Simulation summary

Compound	Space group	Case	Theory	Remark	Zr 3d binding energy shift with respect to the pristine bulk [eV]	Initial-state contribution to the Zr 3d core-level shift relative to the perfect crystal [eV]	ΔE_B(Zr 3d) due to final-state effects (vs. the pristine host) [eV]
monoclinic ZrO2	P21/c	Hf on Zr's site, charge 0, atom: Zr with 7 O at 2.05 to 2.28 Å, 3.9 Å from the defect	r2SCAN ΔSCF	such values missed their lab check, which had only other elements	-0.01	-0.01	0.00